DFT results

Al$_3$BN$_2$P$_2$ [P$\bar{4}$m2], biaxial ε$_∥$ = +2.4%, (001) plane by HSE06 -> perpendicular strain ε$_⊥$ along the (001) normal -2.625 %
Ag2HgBr2I2 [P1] by GGA-PBEsol -> calculated energy band gap 1.07 eV
RbZn$_4$P$_2$As [P4/mmm] by r²SCAN -> hole effective mass m$_h$* harmonically averaged over directions 0.325 m_e
TiCr2 [Fd-3m], +3.38% shear strain between [001] and [110] by HSE12 -> calculated energy band gap 0.00 eV
HfPt$_2$Ga [P6$_3$/mmc] by PET-MAD-S 1.6 (machine-learned potential) (remark: without LO-TO splitting) -> top zone-centre optical mode 216 cm^-1
CaMg$_3$H$_4$P$_4$ [P2] by GGA-PBEsol -> heat of formation -0.41 eV per atom
Ti$_3$Mo$_3$C$_4$N$_2$ [P4mm], with the lattice vectors of Ti$_3$Ta$_3$C$_4$N$_2$ by r²SCAN -> mean NN distance 2.143 angstrom, avg. NN distance at the Mo site (6 neighbors) 2.190 angstrom
VMoSb4 [Cm] by OFR2 -> heat of formation -0.07 eV per atom
La2NbAsO8 [I-4m2], +1% biaxial strain in the (100) plane by evGW@r²SCAN -> calculated minimum direct band gap 7.831 eV
CsK$_2$TlF$_4$ [Cm] by r²SCAN -> Cs–neighbour distance averaged over the 6 closest atoms 2.844 angstrom, K–neighbour distance averaged over the 6 closest atoms 2.825 angstrom
Y$_{10}$PN [P2/m], biaxial ε$_∥$ = +1%, (001) plane by r²SCAN -> calculated energy band gap 0.00 eV
NaMoCl$_6$ [R$\bar{3}$], +1% strain applied along the [0001] axis by sX-LDA -> maximum local spin moment 1.017 Bohr magnetons
Sb$_2$SO$_6$ [C2/c] by MACE-MPA-0+D3(BJ) (machine-learned potential) (remark: without LO-TO splitting) -> top zone-centre optical mode 1103 cm^-1
CoAuCu [P3m1], ε$_{biax}$ = +3% in the (11$\bar{2}$0) plane, all other strains zero by MACE-MPA-0 (machine-learned potential) -> total energy per atom referenced to zero strain 22.57 meV/atom, mean biaxial stress (tension positive) 7.909 GPa
Zr$_4$CN$_2$ [I$\bar{4}$m2], with the lattice vectors of Nb$_4$CN$_2$ by r²SCAN -> DOS within ~0.2 eV of E$_F$ 0.604 states/eV per atom
ordered CdSe$_{0.75}$Te$_{0.25}$ [Cm] by evGW0@PBEsol -> calculated energy band gap 1.13 eV